Calculated properties

Mg6SSe5 in R3; SevenNet-l3i5 (machine-learned potential); formation energy: -1.28 eV/atom
NbFeTe2Se2 in P-6m2, no. 187; rVV10; formation energy: -0.22 eV/atom